First-principles data

Calculations on a single Zr adatom at a close-packed step of Ta(110) with DFT (PBEsol) yield a distance to the nearest Ta atom (at the step's foot) of 2.76 Å, a Bader charge (at the step's foot) of 0.54 e and a magnitude of its Hirshfeld spin moment (at the step's foot) of 0.00 μB.